r2SCAN+rVV10 predicts that a Ti atom (in Cl3Ti; bonded to 3 Cl, and to 3 Pd of the surface) of the adsorbed product of the step TiCl4 → TiCl3* + Cl* on clean (111) surface of palladium (coverage 0.95 per nm²) (remark: the product may have lower forms) has a bond length Ti-Cl of 2.29 Å, a shortest bond length Ti-Pd (to the surface) of 2.51 Å, a longest bond length Ti-Pd (to the surface) of 2.53 Å and a height above the adsorbate-free surface's top heavy atom of 1.9 Å.